With DFT-r2SCAN, we obtain for Y7Ru6Sn23 (space group P-3m1) a Fermi-level DOS projected onto Y 4d orbitals (per eV per Y atom) of 0.39, a Fermi-level DOS projected onto Ru 4d orbitals (per eV per Ru atom) of 0.45, a Fermi-level DOS projected onto Sn 5s orbitals (per eV per Sn atom) of 0.034 and a Fermi-level DOS projected onto Sn 5p orbitals (per eV per Sn atom) of 0.31.

Calculations on WP (space group P-6m2) with DFT-r2SCAN yield a Fermi-level DOS projected onto W 5d orbitals (per eV per W atom) of 0.60 and a Fermi-level DOS projected onto P 3p orbitals (per eV per P atom) of 0.070.

With r2SCAN+rVV10, we obtain for KCuUSe4 (space group P21/m) a Fermi-level DOS projected onto Cu 3d orbitals (per eV per Cu atom) of 0.11, a Fermi-level DOS projected onto U 6d orbitals (per eV per U atom) of 0.044, a Fermi-level DOS projected onto U 5f orbitals (per eV per U atom) of 0.75 and a Fermi-level DOS projected onto Se 4p orbitals (per eV per Se atom) of 0.11.

Calculations on Ba2AuIn5 (space group Cmcm) with DFT-r2SCAN yield a Fermi-level DOS projected onto Ba 5d orbitals (per eV per Ba atom) of 0.43, a Fermi-level DOS projected onto Au 5d orbitals (per eV per Au atom) of 0.045, a Fermi-level DOS projected onto In 5s orbitals (per eV per In atom) of 0.054 and a Fermi-level DOS projected onto In 5p orbitals (per eV per In atom) of 0.28.